thermal ALD of Mo on Mo(110) from MoOCl3, then CH3CH2I, then H2, doses: 10 Pa for 2 s then 100 Pa for 10 s then 100 Pa for 10 s, with 5 s purges; a mean-field microkinetic model on rev-vdW-DF2 (worse than guessing on published processes) (remark: this model missed its lab check; saturation is unsure, as dense layers rebuild the surface; no growth of Mo; that may be false, as this functional puts deposition too far uphill); net growth per cycle (GPC) of Mo at 100 °C 0.00 atoms/nm²